Calculated properties

We ran HSE12s on the (100) facet of YTe2 [#129] (6.6 Å film) and found that its work function is 5.10 eV.
We ran r2SCAN+rVV10 on a sheet of HfTi2Te6 and found that its work function is 4.99 eV.
We ran MS-B86bl on the (10-10) facet of FeGa2Al6 [#189] (12.1 Å film) and found that its work function is 4.09 eV.
When a (001) film of Pd6NiAl2 (about 12 Å thick ({110} on the underlying tetragonal axes), with In for the outermost Al) is calculated with vdW-DF-cx, the work function is 4.55 eV.
When the (11-20) facet of MgV4GaC2 [#187] (7.3 Å film) is calculated with HSE, the work function is 3.51 eV.
We ran r2SCAN+SOC on the (100) facet of Hf3NbCN2 [#44] (11.1 Å film) and found that its work function is 3.09 eV.
We ran HISS on the (311) facet of L12 Pd3Cu (11.5 Å film) and found that its work function is 4.97 eV.
We ran DFT-LDA on the (100) facet of RhIr2Te6 [#12] (10.0 Å film) and found that its work function is 4.88 eV.
We ran GGA-PBEsol on the (010) surface of Sc2PtSn [P21/m] (6.6 Å film) and found that its work function is 3.82 eV.
When a (100) film of Ta4Rh5 (about 8 Å thick ({110} on the underlying cubic axes), with Ru for the outermost Rh) is calculated with GGA-PBEsol, the work function is 4.01 eV.
When the (100) surface of SrMgPt2Zn [I-4m2] (4.2 Å film) is calculated with r²SCAN, the work function is 3.27 eV.
We ran r²SCAN on the (010) surface of BaCuCrTe3 [P21/m] (6.3 Å film) and found that its work function is 3.87 eV.
When the (100) facet of Ti2WCu4Al [#11] (11.6 Å film) is calculated with HSE, the work function is 3.27 eV.
We ran mBEEF on a (110) film of ThIrBi (about 7 Å thick, with Sc for the outermost Th) and found that its work function is 4.11 eV.
We ran GGA-PBEsol on the (11-20) facet of RuRh2Pd [#166] (8.0 Å film) and found that its work function is 4.66 eV.
When the (111) facet of Cs2OsCl6 [#225] (11.7 Å film) is calculated with AM05, the work function is 4.52 eV.
We ran r²SCAN on a (110) film of HfTiMnRh (about 9 Å thick, with Co for the outermost Mn) (remark: doubtful: a missing or small moment may come from starting with too little spin, or none) and found that its work function is 4.24 eV.
We ran r2SCAN+SOC on the (010) facet of CaRhBi [#62] (7.0 Å film) and found that its work function is 3.60 eV.
We ran OFR2 on the (110) facet of MgIr4 [#87] (17.2 Å film) and found that its work function is 5.09 eV.
We ran HSE on the (110) facet of Ru2Co3Al5 [#123] (8.2 Å film) and found that its work function is 4.68 eV.
When the (10-10) facet of LuPtSn [#189] (19.1 Å film) is calculated with HISS, the work function is 3.57 eV.
We ran HISS on the (110) surface of Y2NiZn [P4/mmm] (9.7 Å film) and found that its work function is 3.26 eV.
We ran r2SCAN+SOC on the (001) surface of Pt8PdAl2 [C2/m] (11.9 Å film) and found that its work function is 4.95 eV.
We ran HSEsol on a (100) film of Fe3Ir8 (about 8 Å thick ({510} on the underlying cubic axes), with Pt for the outermost Ir) (remark: doubtful) and found that its work function is 5.09 eV.
We ran r2SCAN+SOC on the (100) facet of LaPtAuAl2 [#129] (6.6 Å film) and found that its work function is 3.81 eV.
We ran r2SCAN+SOC on the (001) facet of TaPt [#51] (5.0 Å film) and found that its work function is 4.24 eV.
When the (010) surface of Ag5BiTe6 [C2/m] (18.6 Å film) is calculated with r²SCAN, the work function is 4.91 eV.
When the (100) facet of Ag2Zn2Sn [#127] (3.9 Å film) is calculated with HSE, the work function is 3.92 eV.
When the (100) facet of Ba3Au4 [#71] (10.9 Å film) is calculated with HISS, the work function is 2.92 eV.
When the (11-20) facet of BaTiH4 [#166] (5.2 Å film) is calculated with r²SCAN, the work function is 1.70 eV.
We ran GGA-PBEsol on the (010) facet of La2InGe [#38] (9.2 Å film) and found that its work function is 3.07 eV.
We ran r²SCAN on the (010) facet of Sn5Se4 [#14] (8.5 Å film) and found that its work function is 4.59 eV.